Simulation summary

crystal & system & method & remark & result \\
\hline
amorphous SiOCN with 11 at.% H (Si$_{40}$O$_{40}$N$_{18}$C$_{10}$H$_{14}$ model) & reaction Si-C + NH3 → Si-NH2 + H-C of one molecule with one Si-C bond, at one 1.88 Å bond picked as typical, with the attacked Si bonded to 2 O, 1 N and 1 C, and the leaving C to 2 H and 2 Si at angles of 106°, 106° and 129° to the bond, with the molecule beside it, before it reacts & r2SCAN+rVV10 & the glass is a bond-switching model & internuclear distance r between the attacked silicon and the leaving carbon 1.89 Å; interatomic distance from the attacked Si center to the N of the reacting molecule 3.54 Å; r(N_mol···H_transferred) 1.02 Å; C···H distance (leaving atom to transferred atom) 4.67 Å \\
hydrogenated a-SiCN containing 39 atom % H (Si$_{36}$N$_{22}$C$_{28}$H$_{54}$ supercell) & reaction Si-C + HBr → Si-Br + H-C of one molecule with one Si-C bond, product geometry after breaking one typical 1.87 Å bond that joined the target Si (neighbors: 1 N, 3 C) to the leaving C (neighbors: 2 H, 2 Si, angles to this bond 105°, 113° and 117°) & r2SCAN+rVV10 & the glass is a bond-switching model & internuclear distance r between the attacked silicon and the leaving carbon 3.48 Å; interatomic distance from the attacked Si center to the Br of the reacting molecule 2.24 Å; r(Br_mol···H_transferred) 2.81 Å; C···H distance (leaving atom to transferred atom) 1.09 Å \\
porous organosilica glass (SiCOH) with Me/Si = 2/3 (simulation cell: Si$_{27}$C$_{18}$O$_{45}$H$_{54}$) & reaction Si-CH3 + HCl → Si-Cl + CH4 of one molecule with one Si-CH3 bond, at one 1.84 Å bond picked for a low product, with the attacked Si bonded to 3 O and 1 C, and the leaving C to 3 H and 1 Si at angles of 110°, 111° and 111° to the bond, with the molecule beside it, before it reacts & r2SCAN+rVV10 & the glass is a bond-switching model & internuclear distance r between the attacked silicon and the leaving carbon 1.84 Å; interatomic distance from the attacked Si center to the Cl of the reacting molecule 4.49 Å; r(Cl_mol···H_transferred) 1.30 Å; C···H distance (leaving atom to transferred atom) 5.11 Å \\